compound  symmetry  theory  calculated lowest direct bandgap [eV]  lab value
wurtzite AlAs  P6_3mc  PBEsol0  3.154  AlAs (F-43m): smallest direct gap 3.1 eV